{"compound": "CuAu-type In0.5Ga0.5As", "system": "Si dopant on a Ga site, alloy with ordered site occupancies, energetically preferred defect structure taken separately for each charge", "method": "DD-r²SCAN", "remark": "not checked against measurements", "relaxation volume at charge +1, Fermi level at the top of the valence band [Å3]": -2.0, "charge-state +1 relaxation volume, Fermi level pinned to the conduction band edge [Å3]": 13.9, "formation energy shift per percent of tensile biaxial (001) strain, q = +1, at E_F = E_V [meV/%]": -19, "strain derivative of the defect formation energy, dE_f/dε, for uniaxial tensile stress along [100] (tetragonal cell axes), q = +1, E_F at the VBM [meV/%]": -10}
{"compound": "gaseous AsH(OMe)", "system": "name: hydrido(methoxo)arsenic", "method": "ωB97M-V//ωB97X-D3(BJ)", "As 4p contribution to the orbital from which the electron is removed in vertical ionisation [%]": 81, "O 2p contribution to the orbital from which the electron is removed in vertical ionisation [%]": 16, "r.m.s. radius of the orbital that loses an electron on vertical ionisation [Å]": 1.6}
{"compound": "aqueous conversion of [Sc(OH)(H2O)5]²⁺ (octahedral, singlet) to [Sc(OH)(H2O)7]²⁺ (dodecahedral, singlet)", "system": "balanced with H2O(l)", "method": "ωB97M-V/SMD//B3LYP-D4 with no outer waters", "remark": "not checked against measurements", "ΔG°(25 °C) [kJ/mol]": 27.8}
{"compound": "polar orthorhombic (Pca21) HfO2 with Al on 6.25% of the cation sites and compensating vacancies on 1.56% of the O sites", "system": "clamped to the polar phase's (001) plane at +3% biaxial strain, in its own lowest orientation, one quasi-random Hf30Al2O63 cell", "method": "DFT-PBEsol", "remark": "not checked against measurements", "short lattice constant of the pseudocubic cell [Å]": 4.915, "intermediate axis length of the pseudocubic unit cell [Å]": 5.148, "longest edge of the pseudocubic cell [Å]": 5.375}
{"compound": "monoclinic (P21/c) HfO2 with Zr on 50% of the cation sites, with the dopants filling adjacent cation planes in turn, normal to the polar phase's c axis", "system": "stress-free, Hf16Zr16O64 cell", "method": "DFT-r2SCAN", "mean strain-clamped static permittivity, electronic plus ionic": 18.8, "smallest eigenvalue of the static ε_r tensor at zero strain change": 15.5, "second-largest principal static permittivity at constant strain": 19.5, "greatest principal value of the static relative permittivity tensor at zero strain change": 21.4}
{"compound": "single-layer MoSe2 capped with one H-WSTe layer (Te-W-S, S outermost) in AbA-CaC stacking order", "system": "stacking written from the bottom layer up, anion sites capitalized, lattice mismatch fully accommodated by strain", "method": "rev-vdW-DF2 with spin-orbit coupling", "remark": "not checked against measurements", "E_VBM − E_vac (top-side vacuum, k at 0.06 of Γ→K) [eV]": -5.939, "layer-projected weight of the valence band maximum (VBM) on layer 1 from the bottom [%]": 3, "layer-projected weight of the valence band maximum (VBM) on layer 2 from the bottom [%]": 97, "energy of the conduction band bottom at K with the top-side vacuum level set to zero [eV]": -5.329, "layer-resolved CBM weight (layer 1, numbered bottom to top) [%]": 100, "layer-resolved CBM weight (layer 2, numbered bottom to top) [%]": 0.00}
{"compound": "clean (0001) facet of Ru", "system": "reaction HfCp2Cl2 → C10H9Cl2Hf* + H* (by C-H scission; HfCp2Cl2 = dichlorobis(cyclopentadienyl)hafnium), supercell area 1.01 nm², p_gas = 10 Pa", "method": "transition-state theory on rev-vdW-DF2//r²SCAN+rVV10", "remark": "this method missed its lab check on sticking probabilities; a higher saddle may lie on the way; a lower path may exist; other bonds change too; with estimated vibrations", "log10(k_−1/s⁻¹) for the reverse step at 250 °C": 8.5, "log10 of the reaction probability at 250 °C": 0.0}
{"compound": "methyl-terminated amorphous SiO2 with residual OH (2.8 Si-CH3 and 1.4 OH per nm²), a model of SiOCH", "system": "(benzene)(1,3-cyclohexadiene)ruthenium adsorbed on a full inhibitor layer of (dimethylamino)trimethylsilane (bound by SiMe3(NMe2) + H* → SiC3H9* + C2H7N; 0.7 per nm²), surface cell area 1.45 nm²", "method": "r²SCAN+rVV10", "remark": "not checked against measurements; one patch of a glass that a learned potential made; the slab may have a lower form", "molecular E_ads, negative for exothermic adsorption [eV]": -0.63}
{"compound": "a-InGaZnO (In:Ga:Zn = 1:1:2)", "system": "O atom (bonded to 2 In, 1 Ga and 1 Zn; 2.84 Å from the defect) at an O vacancy (charge +2; the missing O was bonded to 1 In, 1 Ga and 2 Zn; nearest metals Zn at 2.4 Å, In at 2.5 Å, Zn at 2.7 Å, Zn at 2.9 Å and Ga at 3.0 Å)", "method": "DFT-r2SCAN", "remark": "such values missed their lab check; a learned potential made the glass; includes a lasting rearrangement of the glass; the sign means little, as η is near 1", "electric quadrupole coupling constant C_Q of the O-17 nucleus [MHz]": -2.54, "η_Q": 0.92}
{"compound": "gas-phase dissociation SiH2(SiMe3)⁻ → SiH(SiMe3)⁻ + H", "method": "ωB97M-V//ωB97X-D3(BJ)", "remark": "not checked against measurements", "dissociation energy D_0 [eV]": 3.28}
{"compound": "bare β-Si3N4(0001)", "system": "Cl atom (bonded to Hf) of intact adsorbed HfCl4, coverage 0.67 per nm²", "method": "HSE06 ΔSCF on r²SCAN+rVV10 geometries", "remark": "its lab check passed, but had no case like this; the surface is metastable, as it has a lower form; partly dissociated, with a bond stretched by over 18%", "binding energy E_b of the chlorine 2p3/2 level with respect to the vacuum level of the surface without adsorbates (calibrated to one measured line) [eV]": 203.76}
{"compound": "Si2H6 adsorbed on the clean anatase TiO2(101) surface", "system": "coverage 0.86 × 10¹⁴ cm⁻², molecular state", "method": "RPBE-D3//r²SCAN+rVV10", "remark": "not checked against measurements; at best metastable, as a reacted form is lower in r2SCAN+rVV10", "E_slab+ads − E_slab − E_ads,free [eV]": -0.58}
{"compound": "tetragonal copper dialuminide (CuAl2)", "space_group": "I4/mcm, tetragonal", "system": "Mo dopant on a Cu site, element-rich limits at μ_i = μ_i(pure element) or where a vacancy formation energy reaches zero, other compounds neglected", "method": "DFT-r2SCAN", "remark": "not checked against measurements", "dissolution energy of Mo from bulk Mo (Cu-rich) [eV]": 1.36, "dissolution energy of Mo from bulk Mo (Al-rich) [eV]": 0.88}
{"compound": "one K adatom on free-standing monolayer 1H-MoS2 with one Mo replaced by Re", "method": "RPBE on r²SCAN+rVV10 geometries", "remark": "the same calculation in r2SCAN+rVV10 missed its lab check", "binding energy at the global-minimum site with respect to the free atom, positive if bound [eV]": 1.50, "energy of the transition state for crossing the sheet, with the free atom as zero [eV]": 9.08, "ΔE_min (ref. adatom on pristine sheet) [eV]": -0.28, "energy relative to an adatom on the pristine sheet at the transition state for passing through [eV]": 10.30}
{"compound": "uncovered (111) face of CoSi2 with a terminal silicon–cobalt–silicon trilayer", "system": "surface Co atom (bonded to 7 Si, and to In of the adsorbate; 0.6 Å below the adsorbate-free surface's top heavy atom) beside reacted InCl3 (split into Cl2In (on Co and Si) and Cl (on Co and Si)), surface coverage 0.91 nm⁻²", "method": "PBEsol ΔSCF on r²SCAN+rVV10 geometries", "remark": "its lab check passed, but had no case like this; other products may be lower", "Co 2p3/2 relative binding energy (substrate line set to zero) [eV]": -0.14}
{"compound": "O vacancy decorated with 2 H atoms near the amorphous Al2O3/amorphous InGaZnO4 interface", "system": "distance from interface 2 into the amorphous InGaZnO4: 1.6 Å", "method": "HISS", "remark": "one site in one model; not checked against measurements", "−ΔE for the capture of 2 free H atoms, E_F at the CBM of a-InGaZnO4 [eV]": 4.61}